## adsorbate-free Co (0001) facet, surface Co atom (bonded to 9 Co, and to Cl of the adsorbate; level with the adsorbate-free surface's top heavy atom; one of 3 alike) beside reacted MoO2Cl2 (split into ClMoO2 (on Co) and Cl (on Co)), coverage 1.19 × 10¹⁴ cm⁻²
RPBE ΔSCF on r2SCAN+rVV10 geometries results
remark: its lab check passed, but had no case like this; its calibration, in a metal, may not carry over; other products may be lower; about the mean of a spin-split line
core-level Co 2p3/2 binding energy (from the Fermi level, calibrated to one measured line): 778.09 eV